First-principles data

Formula; Space group; System; Theory; E_f [eV]
WPd6Zn; P4/mmm; Pd(Zn)^0 center, 32-atom host supercell, chemical potentials taken from the elemental phases; DFT-PBEsol; 1.2